First-principles data

crystal  symmetry  system  method  result
Ta4N3  I4/mmm  +2.4% uniaxial strain along [001]  DFT (LDA)  DOS near EF (about ±0.2 eV) 0.307 states/eV per atom; strain energy per atom 12.54 meV/atom; σ_uniaxial (tensile > 0) 14.19 GPa
V3Au2  I4/mmm, no. 139  -  PET-OMat-S (machine-learned potential)  lowest zone-centre optic mode frequency (negative when imaginary) 70.06 cm⁻¹